Simulation summary

Sr5CaAg4In2 (C2/m)
functional: LDA
atomic volume: 27 Å³/atom

Al₅P₂As₂Sb (No. 44), under 4 GPa
functional: r2SCAN
atomic volume: 22 Å³/atom

hafnium trisulphide (No. 11), [010] axis strained uniaxially by -4.5%
functional: MACE-MPA-0+D3(BJ) (machine-learned potential)
remark: doubtful
atomic volume: 19 Å³/atom

LaAlF₆ (No. 225)
functional: r2SCAN
atomic volume: 18 Å³/atom

CaRh₃Sn₂ (No. 183)
functional: PBEsol
atomic volume: 20 Å³/atom

BaLaNi₂As₂ (No. 164)
functional: SevenNet-l3i5 (machine-learned potential)
atomic volume: 22 Å³/atom

Ga₂PN (No. 123), +2.4% biaxial strain parallel to (001)
functional: LAK
atomic volume: 14 Å³/atom

V₂Si (No. 140)
functional: r2SCAN
atomic volume: 13 Å³/atom

LiY2AuO2Te2 (P-4m2)
functional: r2SCAN
atomic volume: 20 Å³/atom

BeHgGe₂P₄ (No. 82)
functional: HSE06
atomic volume: 20 Å³/atom

Ba₄SrAu₂S₂O₆ (No. 12)
functional: r2SCAN
atomic volume: 21 Å³/atom

Ba₂Ag₂SeTeH₂ (No. 99)
functional: HSE06
atomic volume: 24 Å³/atom

In2AlGaP2Sb2 (Cm)
functional: r2SCAN
atomic volume: 27 Å³/atom

Mg4SeTe3 (R3m)
functional: LDA
atomic volume: 31 Å³/atom

ZrPb3O8 (C222)
functional: r2SCAN
atomic volume: 16 Å³/atom

ordered Sc₀.₅In₀.₅N (No. 12), [001] axis strained uniaxially by -1.2%
functional: PET-OMat-S (machine-learned potential)
atomic volume: 12 Å³/atom

Hg₂SnGeP₄ (No. 82)
functional: vdW-DF-C09
atomic volume: 24 Å³/atom

sulfuryl dichloride (No. 43), under 2 GPa
functional: HSE06+D3
remark: doubtful: it relaxed to a cell whose proportions differ from the given one's by over 8%
atomic volume: 19 Å³/atom

CsRb₃Sr₂Ca₂As₄ (No. 42)
functional: PET-OMat-S (machine-learned potential)
atomic volume: 39 Å³/atom

CdZn4Se4Te (R3m)
functional: r2SCAN
atomic volume: 25 Å³/atom

WMo₈ (No. 139)
functional: PBEsol
atomic volume: 15 Å³/atom

Ga₂S₂Te (No. 9), [100] axis strained uniaxially by +3%
functional: r2SCAN+SOC
atomic volume: 27 Å³/atom

Cu₂CdGeSe₂S₂ (No. 1)
functional: MACE-MPA-0 (machine-learned potential)
atomic volume: 22 Å³/atom

V₄GaGe (No. 123), +1% biaxial strain parallel to (001)
functional: HSE06
atomic volume: 14 Å³/atom